Sc2W3O12 (Pbcn) | derived from the study of a defect (r²SCAN, against HSE06's band edges), and from the study of self-trapping (r²SCAN, with the carrier's self-interaction removed) | energy cost of replacing a hole with a proton -1.74 eV
CaTa2O6 (Pnma) | derived from the study of a defect (r²SCAN, against HSE06's band edges), and from the study of self-trapping (r²SCAN, with the carrier's self-interaction removed) | energy cost of replacing a hole with a proton -1.97 eV
CaNb2O6 (P21/c, no. 14) | derived from the study of a defect (r²SCAN, against HSE06's band edges), and from the study of self-trapping (r²SCAN, with the carrier's self-interaction removed) | energy cost of replacing a hole with a proton -1.89 eV
ZnScGaO4 (P2/m) | derived from the study of a defect (r²SCAN, against HSE06's band edges), and from the study of self-trapping (r²SCAN, with the carrier's self-interaction removed) | energy cost of replacing a hole with a proton -0.97 eV
Bi3NbO7 (C2221, no. 20) | derived from the study of a defect (r²SCAN, against HSE06's band edges), and from the study of self-trapping (r²SCAN, with the carrier's self-interaction removed) | energy cost of replacing a hole with a proton -1.02 eV
AlWO4F (C2/c, no. 15) | derived from the study of a defect (r²SCAN, against HSE06's band edges), and from the study of self-trapping (r²SCAN, with the carrier's self-interaction removed) | energy cost of replacing a hole with a proton -1.87 eV
t-LaVO4, H_i | derived from the study of a defect (r²SCAN, against HSE06's band edges), and from the study of self-trapping (r²SCAN, with the carrier's self-interaction removed) | energy cost of replacing a hole with a proton -1.76 eV
K3VO4 (Pnma, no. 62) | derived from the study of a defect (r²SCAN, against HSE06's band edges), and from the study of self-trapping (r²SCAN, with the carrier's self-interaction removed) | energy cost of replacing a hole with a proton -1.38 eV